Computed values

## Ba2Ni3Pd12Ag2 in R-3m
DFT-r2SCAN results
density: 9.90 g/cm³
energy above competing phases: 34 meV/atom
cohesive energy: 4.05 eV/atom
states at Fermi level: 0.69 per eV per atom

## CrSbF8 in C2/c
r2SCAN+U+rVV10 results
density: 3.26 g/cm³
energy above competing phases: 47 meV/atom

## Na3Mo2Br9 in Cm
r2SCAN+rVV10 results
density: 4.15 g/cm³
energy above competing phases: 36 meV/atom
cohesive energy: 3.23 eV/atom

## Li3BiS3 in R-3
DFT-r2SCAN results
density: 3.79 g/cm³
energy above competing phases: 31 meV/atom
cohesive energy: 3.37 eV/atom

## RbNiCrF6 in F-43m
DFT-PBE results
density: 4.02 g/cm³
cohesive energy: 4.19 eV/atom

## SrSO4 in Cmcm
DFT-PBE results
density: 3.36 g/cm³
energy above competing phases: -274 meV/atom
cohesive energy: 5.08 eV/atom
experiment: SrSO4 (celestine, Pnma): density = 3.955 g/cm³ (single crystal, 293 K)

## Li3Ni2Si2 in R-3m
DFT-r2SCAN results
density: 3.92 g/cm³
energy above competing phases: -29 meV/atom
cohesive energy: 3.77 eV/atom
states at Fermi level: 0.31 per eV per atom

## Cs2GaAlH4 in Pmma
DFT-r2SCAN results
density: 3.28 g/cm³
energy above competing phases: 22 meV/atom
cohesive energy: 2.43 eV/atom

## CsRbNa2O2 in P4/nmm
DFT-r2SCAN results
density: 4.25 g/cm³
energy above competing phases: 18 meV/atom
cohesive energy: 2.75 eV/atom

## BaTl in Pm-3m
DFT-r2SCAN results
density: 7.17 g/cm³
energy above competing phases: -42 meV/atom
cohesive energy: 2.59 eV/atom

## NdMn6GaSn5 in P-6m2
DFT-r2SCAN results
density: 7.47 g/cm³
energy above competing phases: 33 meV/atom
states at Fermi level: 0.59 per eV per atom

## PtI3 in C2/c
r2SCAN+rVV10 results
density: 7.21 g/cm³
energy above competing phases: -4 meV/atom
cohesive energy: 2.80 eV/atom
experiment: density = 7.414 g/cm³

## BaTa2Se4 in Pmm2
r2SCAN+rVV10 results
density: 7.83 g/cm³
cohesive energy: 5.56 eV/atom

## KCuMn3S4 in Cmme
DFT-r2SCAN results
density: 2.87 g/cm³
cohesive energy: 3.80 eV/atom

## CsCuCl2 in I4/mcm
r2SCAN+rVV10 results
density: 3.53 g/cm³
energy above competing phases: 40 meV/atom
cohesive energy: 3.36 eV/atom

## ThCo2Ge2 in I4/mmm
DFT-r2SCAN results
density: 9.86 g/cm³
energy above competing phases: -54 meV/atom
cohesive energy: 5.20 eV/atom
states at Fermi level: 0.51 per eV per atom